polar o-Hf0.5Zr0.5O2 co-doped on the cation sublattice with Sc (12.5%) and Mo (6.25%), stress-free, one Hf13Zr13Sc4Mo2O64 SQS, most favourable unconstrained ferroelectric reversal path identified in a cell of 32 f.u.
functional: PBEsol
remark: not checked against measurements
polarization switching barrier: 25.0 meV per formula unit

strontium- and germanium-codoped wurtzite GaN, with 8.33% and 8.33% of cation sites occupied, respectively, unstressed, one Ga40Sr4Ge4N48 SQS, uniform polarity inversion across the flat-layer hexagonal state
functional: LDA
remark: not checked against measurements
polarization switching barrier: 437.7 meV per formula unit
energy difference between the reversed and initial states at fixed dopant positions: 3.7 meV per formula unit
c-axis spontaneous polarization, half the polarization change on switching: 131.8 μC cm⁻²

Hf0.5Zr0.5O2 (polar orthorhombic Pca2₁) doped with Tb on 18.8% of the cation sublattice and charge-balanced by vacancies on 4.69% of O sites, zero stress, one Hf13Zr13Tb6O61 SQS supercell, coherent switching, oxygen moving across the cation planes, Pbcm pathway
functional: PBEsol
remark: not checked against measurements; the polar phase is strongly distorted; a more distorted form of the stress-free polar phase is lower
polarization switching barrier: 125.0 meV per formula unit
energy difference between the reversed and initial states at fixed dopant positions: 36.7 meV per formula unit
c-axis spontaneous polarization, half the polarization change on switching: 71.3 μC cm⁻²

polar orthorhombic (Pca21) Hf0.5Zr0.5O2, (011) film at +2% biaxial strain, one quasi-random Hf16Zr16O64 cell, uniform polarization reversal with oxygen crossing the cation planes, through Pbcm
functional: r²SCAN
remark: not checked against measurements
polarization switching barrier: 161.1 meV per formula unit
c-axis spontaneous polarization, half the polarization change on switching: 72.7 μC cm⁻²

La/H co-substituted polar orthorhombic Hf0.5Zr0.5O2, La at 6.25% of the cation sublattice and H at 3.12% of the anion sublattice, mechanically free, single SQS configuration Hf15Zr15La2O62H2, uniform polarization flip, spacer layers turn polar and polar layers turn into spacers
functional: r²SCAN
remark: not checked against measurements; another path to the same state is lower
polarization switching barrier: 71.5 meV per formula unit

polar orthorhombic ZrO2 (Pca2₁) with N on 3.12% of anion sites, charge-compensated by vacancies on 1.56% of O sites, (111) film at -2% biaxial strain (Zr32O61N2 cell), homogeneous reversal with exchange of polar and spacer layer roles
functional: PBEsol
remark: not checked against measurements
polarization switching barrier: 51.0 meV per formula unit
energy difference between the reversed and initial states at fixed dopant positions: 43.6 meV per formula unit
c-axis spontaneous polarization, half the polarization change on switching: 54.1 μC cm⁻²

magnesium- and tin-codoped wurtzite AlN, with 8.33% and 8.33% of cation sites occupied, respectively, unstressed, one Al40Mg4Sn4N48 SQS, uniform polarity inversion across the flat-layer hexagonal state
functional: r²SCAN
remark: not checked against measurements
polarization switching barrier: 226.1 meV per formula unit
energy difference between the reversed and initial states at fixed dopant positions: 1.5 meV per formula unit
c-axis spontaneous polarization, half the polarization change on switching: 129.6 μC cm⁻²

HfO2 (polar orthorhombic Pca2₁) doped with Be on 3.12% of the cation sublattice and charge-balanced by vacancies on 1.56% of O sites, (001) film, εxx = εyy = +2%, single SQS cell (Hf31BeO63), lowest unconstrained switching pathway found, 32 f.u. switched
functional: r²SCAN
remark: not checked against measurements; the path passes a structure below both polar states
polarization switching barrier: 15.6 meV per formula unit